Within r2SCAN+rVV10, monoclinic Na2CaRuCl8 (P2/m, monoclinic) is found to have a field gradient Vzz (Na) of 0.51 ×10²¹ V/m², a field gradient's asymmetry (Na) of 0.53, a quadrupole coupling size (Na) of 1.29 MHz, a highest NQR line (Na) of 0.677 MHz, a field gradient Vzz (Ca) of -4.54 ×10²¹ V/m² and a field gradient's asymmetry (Ca) of 0.76.
rhombohedral HfZr2Fe9 (R-3m, rhombohedral) was studied in r2SCAN meta-GGA, where its volume equals 14.2 Å³ per atom.
TiW3 (Immm) was studied in r2SCAN meta-GGA, where its mean Bader basin volume (Ti) equals 9.6 Å³ and its mean Bader basin volume (W) equals 17.9 Å³.
CoV2O6 (P21/c) was studied in r2SCAN+U, where its electron mass (at 19° from [101]) equals 5.3 m_e, its electron mass (along b) equals 5.3 m_e and its electron mass (at 20° from a) equals 14 m_e.
Within r2SCAN meta-GGA, orthorhombic Th2Cd3Pb3 (Pmmm, orthorhombic) is found to have a width of hyperbolic range of 0.00 eV and a mean interband ε2 from 800 to 2500 nm of 43.
Within r2SCAN meta-GGA, MgIrGe (P4/nmm) is found to have a colour CIELAB (L*) of 74, a colour CIELAB (a*) of 0.00, a colour CIELAB (b*) of 7 and a colour CIELAB (C*) of 7.
triclinic K5Np2F12 (P-1, triclinic) was studied in r2SCAN+U, where its electrons per atom (filled shells, K 3p) equals 6.0, its band centre from the Fermi level (filled shells, K 3p) equals -13.96 eV, its electrons per atom (filled shells, Np 6d) equals 1.0, its band centre from the Fermi level (filled shells, Np 6d) equals -6.21 eV, its electrons per atom (filled shells, Np 5f) equals 3.8 and its band centre from the Fermi level (filled shells, Np 5f) equals -1.50 eV.
Within HSE06 hybrid DFT, rhombohedral Ba2NiTeO6 (R-3m, rhombohedral) is found to have a sizes of the largest moments within atomic spheres (Ni) of 1.70 μB.